| Formula | Symmetry | System | Functional | Remark | Result |
|---|---|---|---|---|---|
| C | Fd-3m | vacancy–silicon complex (V(C)–Si(C)), net spin moment: 1 μB for charge -1, 0 μB for charge -2 | HISS | such values missed their lab check | emission linewidth at 0 K for electron capture by the -1 charge state 0.44 eV; free-to-bound emission linewidth at 0 K (hole capture in charge state -2) 0.12 eV |
| interstitial F in the subsurface of Co/Si-terminated CoSi(100) | - | adsorbate density 5.1 F nm⁻² (4/cell), lowest-energy subsurface position of the weakest-bound atom for depths down to 2.15 Å, remaining adsorbates on the surface | rev-vdW-DF2 | this method missed its lab check on pure metals | energy relative to adsorbed F 4.46 eV |
| polar orthorhombic (Pca21) ZrO2 with Ce on 12.5% of the cation sites | - | clamped to the polar phase's (001) plane at 0% biaxial strain, in its own lowest orientation, one quasi-random Zr28Ce4O64 cell | HSE06 on r2SCAN+rVV10 geometries | not checked against measurements | energy relative to the polar orthorhombic Pca2_1 film 0.0 meV per formula unit |
| reaction Cu(hfac)(cod)* → Cu(cod)* + hfac* on Al-terminated θ-CuAl2(001) precovered with 15.9 Al per nm² | - | 1.83 nm² cell, cod: 1,5-cyclooctadiene, hfac: hexafluoroacetylacetonate | RPBE//rev-vdW-DF2 | the surface itself rearranges; the saddle has no imaginary mode on a rigid slab | transition-state energy relative to the adsorbed reactant 0.15 eV |
| the gas-phase abstraction MoCl5 + GeH3 → MoCl4 + GeH3Cl | - | - | ωB97X-D3(BJ) | - | length of the reacting Mo–Cl bond in the first reactant 2.28 Å; BO_Mayer(Mo–Cl) of the reacting bond in reactant 1 1.13; Hirshfeld stockholder charge of the first reactant's molybdenum atom 0.65 e |
| amorphous In2O3 | - | O atom (bonded to 4 In; 2.64 Å from the defect) at an O vacancy with one H 2.6 Å away (charge -1; as H on metal; the missing O was bonded to 4 In; the metals nearest to the vacant site are In at 1.8 Å, In at 2.1 Å, In at 2.3 Å, In at 3.0 Å and In at 3.9 Å) | HSE06 on r2SCAN geometries | such values missed their lab check; a learned potential made the glass; it may ionize in a larger cell; metals trap two of the electrons, and in HSE06 such forms are almost never as stable as charge +1 | ¹⁷O quadrupole coupling constant (C_Q) 1.98 MHz |
| orthorhombic Hf0.5Zr0.5O2(100) slab supported on non-crystalline SiO2 | - | O atom (bonded to 1 Si at 1.61 Å, 1 Hf at 2.17 Å and 1 Zr at 2.35 Å; 4.1 Å from the defect's centre; 0.1 Å into the amorphous SiO2 from the interface) at an O vacancy (charge +2; 3.0 Å into the orthorhombic Hf0.5Zr0.5O2 from the interface) in a stack | r2SCAN ΔSCF on HSE06 geometries | atoms' shifts narrowly missed their lab check; one small model of the interface; the alloy is an ordered stand-in; includes this model's interface dipole | O 1s binding-energy shift relative to the defect-free orthorhombic Hf0.5Zr0.5O2 mean line 1.16 eV |
| α-quartz SiO2 | - | zirconium–sulfur complex (Zr(Si)–S(O)), charge -1, spin 1/2, about C1 symmetry, nucleus: O with 1 Si at 1.58 Å and 1 Zr at 1.99 Å, 1.99 Å from the atom with the most spin | PBEsol on HSE06 geometries | - | a_iso(¹⁷O) 1.73 MHz; ¹⁷O anisotropic HFCC A_aniso (A∥ = A_iso + 2A_aniso) -3.23 MHz; eQV_zz/h at the ¹⁷O nucleus -2.18 MHz; spin-up minus spin-down electron count in the atom's Voronoi cell 0.048 electrons |
| Pd at the coincidence interface of Cu(111) with Al-terminated wurtzite AlN(0001) | - | one solute atom per 0.72 nm², matched at 13:9 surface cells, rotated by 13.9°, AlN strained by -2.2% and -2.2% | r²SCAN | not checked against measurements; an idealized interface, with no sites tried inside the AlN; the conductor would break within itself first; includes a transfer of charge that parted faces wouldn't have | surface segregation energy E_seg^surf relative to substitution in bulk Cu, solute on the AlN fracture surface (negative if bound) -0.96 eV |
| 3C-SiC | - | silicon-site silver, net spin moment: 2 μB for charge -1, 1 μB for charge -2 | HSE | the spin is unsure | mass-weighted displacement ΔQ between charge states -1 and -2 0.72 amu^½ Å; ΔR_max between charge states -1 and -2 0.04 Å |
| hydroxylated α-Al2O3(1-102), with 4.1 terminal OH and 4.1 bridging OH per nm² | - | Si atom (in C3H9Si; bonded to 3 C, and to O of the surface) of reacted SiMe3Cl (split into C3H9Si (on O) and Cl (on Al)), coverage 0.82 per nm² | r2SCAN ΔSCF on r2SCAN+rVV10 geometries | not checked against measurements; other products may be lower | Si 2p3/2 core-electron binding energy shift (ΔCEBE) from the Si site with 3 C and one Cl as bonded neighbours in an isolated SiMe3Cl molecule -0.60 eV; initial-state component of the Si 2p3/2 core-level shift (CLS) with respect to Si bonded to 3 C and Cl in the free SiMe3Cl molecule 0.14 eV; relaxation contribution to the Si 2p3/2 BE shift relative to Si bonded to 3 C and Cl in the free SiMe3Cl molecule -0.74 eV |
| aqueous conversion of [Ba(C10H12N2O8)(H2O)2]²⁻ (roughly dodecahedral, singlet, ligand bound by 2 amine N and 4 carboxyl O) to [Ba(C10H12N2O8)]²⁻ (pentagonal pyramidal, singlet, ligand bound by 2 amine N and 4 carboxyl O) | - | balanced by liquid water; ligand, in any protonation state: ethylenediaminetetraacetate | PBE0-D3(BJ)/SMD//B3LYP-D4 with no outer waters | not checked against measurements | standard Gibbs energy difference (products − reactants) at 25 °C 0.5 kJ/mol |